{"compound": "Li4GeSiO6", "space_group": "Pmn21", "system": "neutral Ge vacancy, Ge-rich", "method": "DFT (r2SCAN)", "formation energy [eV]": 8.31}
{"compound": "trigonal Ba₂(SO₄)₂·H₂O", "space_group": "P3₁21", "method": "derived from a search for surface states (r²SCAN)", "remark": "may differ on a face or cut of like energy", "share of the crystal's semilocal gap that the face keeps [%]": 90}
{"compound": "tetragonal intermetallic Fe₁₇Pt₂", "space_group": "I4/mmm", "method": "DFT (r2SCAN)", "shear modulus [GPa]": 61, "Young's modulus [GPa]": 165}
{"compound": "orthorhombic CdZnS₂ (cadmium zinc sulfide)", "space_group": "Pna2₁", "method": "DFT (r2SCAN)", "bulk modulus [GPa]": 69}
{"compound": "Pt2CuAg", "space_group": "R-3m", "method": "r²SCAN+rVV10", "net magnetic moment [μB/atom]": 0.00}
{"compound": "HgV2O6", "space_group": "C2/m", "system": "(201) surface", "method": "r²SCAN+rVV10", "surface energy [J/m2]": 0.46}
{"compound": "WOsIr2", "space_group": "Pmmn", "method": "DFT (r2SCAN)", "shear modulus [GPa]": 235, "Young's modulus [GPa]": 587}
{"compound": "KBa3Sr4Ir4Ta4O24", "space_group": "P-3m1", "method": "DFT (r2SCAN)", "formation energy [eV/atom]": -2.58}
{"compound": "orthorhombic SrSnO₂ (strontium tin oxide)", "space_group": "Pmmn", "method": "r²SCAN+rVV10", "formation energy [eV/atom]": -2.19}
{"compound": "Hf3CdB4Bi", "space_group": "P3m1", "system": "(0001) surface", "method": "DFT (r2SCAN)", "surface energy [J/m2]": 0.19}
{"compound": "monoclinic V₄WMo₃O₂₂ (vanadium tungsten molybdenum oxide)", "space_group": "Cc", "method": "r²SCAN+U", "net magnetic moment [μB/atom]": 0.00}
{"compound": "rhombohedral Tl₃Y₃WO₁₂ (thallium yttrium tungsten oxide)", "space_group": "R3", "method": "DFT (r2SCAN)", "volume [Å³/atom]": 13.7}